Simulation summary

Calculations on Sr2HfGeO6 (space group Fm-3m) with GGA-PBEsol yield a mean electronic relative permittivity of 4.331, a long-wavelength refractive index (mean over directions) of 2.081 and a birefringence (extraordinary less ordinary index) of 0.000.